Calculated properties

Fr4ZnP2 in R-3m was studied in HSE06, where its theoretical band gap equals 1.02 eV.

Within r²SCAN, tetragonal scandium zirconium palladium oxide (Sc2ZrPdO) in P4/mmm is found to have a theoretical band gap of 0.00 eV.

Within r²SCAN, hexagonal Ca-Cr-Al compound CaCr2Al9 in P6/mmm is found to have a theoretical band gap of 0.00 eV.

Within HSE06, trigonal B1 Ce1 O5 Si1 in P31 is found to have a theoretical band gap of 4.69 eV.

tetragonal lanthanum chromium carbide (LaCr4C4) in I4/m was studied in r²SCAN, where its theoretical band gap equals 0.00 eV.

trigonal K2 Lu1 O8 Rb1 V2 in P-3m1 was studied in HSE06, where its theoretical band gap equals 4.99 eV.

Within HSE06, Sr10InRu4O20 in I4/m is found to have a theoretical band gap of 0.69 eV.

Within r²SCAN, orthorhombic Pd-Pt-Al compound Pd2Pt5Al in Pbam is found to have a theoretical band gap of 0.00 eV.

Within HSE06, trigonal cesium silver mercury chloride (Cs3AgHg2Cl8) in P-3m1 is found to have a theoretical band gap of 2.74 eV.

Within HSE06, triclinic Cl7 Fe1 Se1 in P1 is found to have a theoretical band gap of 3.44 eV.

orthorhombic cobalt indium zirconium selenide (CoInZrSe3) in Cmcm was studied in r²SCAN, where its theoretical band gap equals 0.29 eV.

monoclinic cesium hafnium chloride (Cs2HfCl8) in C2/m was studied in r2SCAN+rVV10, where its theoretical band gap equals 3.07 eV.